an O vacancy in amorphous In-Ga oxide (In:Ga = 3:1), 180-atom sample no. 1 / r2SCAN (remark: a learned potential made the glass; not checked against measurements) / average energy across every O site after local relaxation only, relative to the most stable form found, +2 charge state: 1.40 eV / standard deviation of the energy over all O sites at charge +2, each only locally relaxed: 0.64 eV
hydrogen interstitial (H_i) in low-density amorphous InGaZnO₄, density 4.75 g/cc, S1 (168-atom structural model) / r2SCAN (remark: a learned potential made the glass; not checked against measurements) / mean ΔE over all O sites (reference: most stable form found), charge +1: 0.67 eV / σ(E) across all O sites at charge +1: 0.38 eV
oxygen vacancy in amorphous indium–gallium–zinc oxide (In:Ga:Zn atomic ratio 3:2:1), S6 (174-atom structural model) / r2SCAN (remark: a learned potential made the glass; not checked against measurements) / average energy across every O site after local relaxation only, relative to the most stable form found, +2 charge state: 1.48 eV / standard deviation of the energy over all O sites at charge +2, each only locally relaxed: 0.75 eV
an O vacancy in amorphous In-Ga-Zn oxide (In:Ga:Zn = 1:1:4), 156-atom sample no. 6 / r2SCAN (remark: a learned potential made the glass; not checked against measurements) / average energy across every O site after local relaxation only, relative to the most stable form found, +2 charge state: 1.61 eV / standard deviation of the energy over all O sites at charge +2, each only locally relaxed: 0.63 eV